First-principles data

| crystal | space group | case | theory | remark | result |
|---|---|---|---|---|---|
| tetragonal Nb1 Ni4 | I4/m | fixed NbPt4 cell | PBEsol | - | N(E) within ~0.2 eV of EF 1.734 states/eV per atom |
| orthorhombic Ir1 Ni1 Si2 | Pmn21 | - | SCAN | doubtful: it includes the strain energy of another functional's geometry | E_f -0.68 eV per atom |